the reaction HCOOH* → HCO* + OH* on Ru(0001) precovered with 5.9 CH3 per nm², 1.02 nm² cell by harmonic transition-state theory on RPBE//rev-vdW-DF2 (remark: an adsorbed state may be short-lived) => log10 of the backward rate constant in s⁻¹ (300 °C, per site at unit coverages) 5.1
amorphous 2:1:3 indium-gallium-zinc oxide, O atom (neighbours Zn at 1.90 Å (which has 4 O), Ga at 1.92 Å (4 O), Zn at 1.96 Å (4 O), In at 2.27 Å (6 O); 2.8 Å from the defect) at an O vacancy (charge +2; the missing O was bonded to 2 In and 1 Zn; nearest metals Zn at 2.4 Å, Zn at 2.6 Å, In at 2.7 Å, In at 3.0 Å and In at 3.1 Å) by r²SCAN with half a core hole (remark: such values missed their lab check; a learned potential made the glass) => shift of the onset of the O K-edge absorption (relative to the same atom without the defect) -0.62 eV, shift of the centroid of the O K-edge absorption (relative to the same atom without the defect) -0.27 eV
the reaction H2* + Cl* → HCl* + H* on Si-terminated IrSi(011) (axes b < a < c) precovered with 8.9 Cl per nm², 1.57 nm² cell by r²SCAN+rVV10//rev-vdW-DF2 (remark: not checked against measurements) => reaction energy (each species adsorbed separately) -0.36 eV
wurtzite GaN [P6_3mc, no. 186], boron–iron defect pair (BGa–FeGa), charge -1, spin 2, about C1 symmetry, nucleus: Ga with 4 N at 1.91 to 1.97 Å, 3.19 Å from the atom with the most spin by DD-PBE0 on HSE06 geometries => quadrupole coupling eQVzz/h of ⁶⁹Ga -11.6 MHz, net spin on the atom (in its Voronoi cell) 0.008 electrons
Ta2Si [I4/mcm, no. 140], suspended (110)-oriented film, 1.6 nm in thickness,, 15 atomic layers thick, terminated on each side by Ta 0.75 Å above the next Si plane before relaxation, current in the [001] direction at 300 K by PBEsol + non-self-consistent spin-orbit coupling on rescaled r²SCAN geometries (remark: not checked against measurements) => ballistic conductance per width 11.1 G₀/nm, ballistic conductance per cross-sectional area 0.541 ×10¹⁵ S/m², ratio to the bulk's ballistic conductance per area 1.67, ratio to the bulk's conductivity (at the same constant relaxation time) 1.21
amorphous-state AlF3, reaction Al* + 3 F* + pyridine(g) → Al vacancy + AlF3(py)(g) (py = pyridine) at a top Al atom (originally bonded to 5 F), simulation cell with a 1.39 nm² cross-section parallel to the surface by HSE06-D3(BJ)//r²SCAN+rVV10 (remark: not checked against measurements; one site of one small amorphous model) => overall reaction energy per atom removed 1.99 eV
rutile TiO2 [P42/mnm], Os on Ti's site, net spin 1 μB at charge -1 and 0 μB at charge -2 by HISS (remark: the spin is unsure; a lower electronic state was found; depends on the cell's size; the host also self-traps holes; such values missed their lab check) => emission width at 0 K (hole capture at charge -2) 0.44 eV
cubic GaAs, selenium–vacancy defect pair (SeAs–VAs), net spin moment: 0 μB for charge +2, 1 μB for charge +1 by DD-r²SCAN (remark: one charge is never the lowest (negative U); the pair isn't bound at some charges; such values missed their lab check) => vertical emission energy if radiative (electron capture at charge +2) 0.28 eV, vertical photoionization energy (hole release from charge +2) 1.07 eV
bare Cu2O(111) surface, surface Cu atom (bonded to O, and to N of the adsorbate; 0.6 Å below the adsorbate-free surface's top heavy atom) beside intact adsorbed aniline, surface coverage 0.81 nm⁻² by r²SCAN on r²SCAN+rVV10 geometries (remark: another termination may be more stable; the surface is metastable, as it has a lower form; includes a rearrangement of the slab) => Bader charge of Cu (ground state) 0.52 e, Bader charge of Cu (with the core hole, counting its charge) 1.08 e
Au [Fm-3m, no. 225], In_Au at the (111) CTB by r²SCAN (VASP) => relaxation volume (far from the fault) 3.4 Å³
bare m-HfO2(-111) surface, N atom (bonded to 2 C and Zr, and to Hf of the surface; one of 2 alike) of intact adsorbed Zr(NMe2)4, surface coverage 0.76 nm⁻² by r²SCAN on r²SCAN+rVV10 geometries => Bader charge of N (ground state) -1.31 e, Bader charge of N (with the core hole, counting its charge) -1.23 e, adsorbate's gain of Bader electrons with the core hole (which overstates the charge transfer) 0.20, range of the initial-state N 1s shifts over the like atoms (highest less lowest) 0.31 eV
MoSi2 [I4/mmm, no. 139], silicon monovacancy (VSi) by DFT (PBEsol) (remark: the same calculation in r2SCAN missed its lab check on diffusion in compounds) => migration barrier (in the basal plane) 0.58 eV, migration barrier (along c) 1.17 eV
4H-SiC, magnesium–oxygen defect pair (Mg_Si–O_i), 4H polytype, charge +1, Cs symmetry, local vibrational mode: the only one, mainly a stretch of C-O by RPBE at r²SCAN's lattice => harmonic wavenumber 1263 cm-1
Si(001)-(2×1) with SB steps having rebonded edges and H passivation away from the reaction site, reaction Br* + H* → HBr(g) (recombinative desorption) at the two atoms of the upper terrace's last dimer (Si-Br and Ge-H), cell cross-section 4.73 nm² parallel to the surface by r²SCAN+rVV10 (remark: not checked against measurements) => reaction energy (to the separated products) 2.71 eV
glassy Ga2O3, O atom (neighbours Ga at 1.83 Å (which has 4 O), Ga at 1.85 Å (4 O), Ga at 1.85 Å (4 O)), melt-quench model no. 8, without defects by HSE06 ΔSCF on r²SCAN geometries (remark: not checked against measurements; a learned potential made the glass) => core-level O 1s binding-energy shift (relative to its element's mean in the defect-free film) 0.66 eV
reaction Rh(acac)(cod)* → Rh(cyclo[CH2CH2CHCHCH2CHCHCH])(acac)* + H* on Rh(111) precovered with 4.5 C2H5 per nm², 1.57 nm² cell, acac: acetylacetonate, cod: 1,5-cyclooctadiene by r²SCAN+rVV10//rev-vdW-DF2 (remark: the same calculation in rev-vdW-DF2 missed its lab check on clean surfaces' barriers; any barrier to entering the layer is left out; the slab's lower magnetic state isn't used) => energy of the transition state relative to the gas-phase reactant -0.23 eV